We ran DFT-r2SCAN on CuZn<sub>2</sub>CoS<sub>4</sub> (I-42m) and found that its formation energy per atom is -0.65 eV atom⁻¹.
We ran DFT-r2SCAN on Ca<sub>3</sub>GeSe<sub>2</sub>S<sub>2</sub> (Cc) and found that its formation energy per atom is -1.83 eV atom⁻¹.